Computed values

Crystal  Symmetry  Theory  Average volume per atom [A^3/atom]
TiIr₅PtSn  P4/mmm  r2SCAN meta-GGA  15